Calculated properties

fluorite-type cobalt disilicide in Fm-3m, yttrium incorporated on the cobalt sublattice (YCo) by PBEsol (remark: it may have changed its form; not checked against measurements) => formation energy shift under +2% in-plane biaxial strain on (001), energetically preferred orientation -708 meV